{"compound": "hydrogen interstitial in the subsurface region of Cu(100)", "system": "1.7 H nm⁻², minimum-energy site for 2.15 Å ≤ depth ≤ 4.3 Å", "method": "rev-vdW-DF2", "H local vibrational mode (LVM) frequency, lowest of three, host frozen [1/cm]": 675, "intermediate frequency among the three frozen-host vibrational modes of the hydrogen atom [1/cm]": 706, "highest of the three vibrational frequencies of H (host atoms fixed) [1/cm]": 710}